Simulation summary

According to r2SCAN, the (112̄3) face of Nb₃O (space group R3̄c) has a work function of 4.13 eV. At the AMSET without the carriers' screening of phonons (r2SCAN's bands fitted to HSE06's, with spin-orbit coupling) level, beta-lithium gallate shows a share of polar phonons in the pure crystal's scattering of electrons at 600 K of 89 %, a ratio of the best axis's peak power factor with electrons at 600 K by AMSET to the worst axis's at that doping of 1.1, a peak power factor with electrons at 600 K by AMSET along the best axis of 1.9 μW/(cm K²), a conductivity with 10¹⁹ electrons per cm³ at 600 K by AMSET of 25 S/cm and a mobility with 10¹⁹ electrons per cm³ at 600 K by AMSET of 16 cm²/(V s). At the r2SCAN level, the (110) surface of TiRuSi (space group Ima2) shows a surface energy of 2.56 J/m². According to r2SCAN+rVV10, AgSb₄Te₇ (space group P3̄m1) has a free path beyond which half of the heat is carried at 300 K by the Boltzmann equation in r2SCAN of 14.8 nm and a share of the heat-carrying phonons' scattering that is by four-phonon collisions at 300 K by the Boltzmann equation in r2SCAN of 8.6 %. At the r2SCAN level, La₃MgN (space group Pm3̄m) shows a volume of 27.8 Å³ per atom. At the r2SCAN level, the (0001) face of SrCe₂N₃ (space group P6₃/mmc) shows a surface energy of 1.09 J/m². At the r2SCAN+rVV10 level, Li2HgBi (space group I4/mmm) shows a plasma frequency along a of 7.20 eV, a plasma frequency along b of 7.20 eV, a plasma frequency along c of 2.12 eV and a highest plasma frequency of any direction of 7.20 eV. At the r2SCAN level, aluminum vanadate (AlVO₄) (space group P1̄) shows a formation energy of -2.86 eV per atom.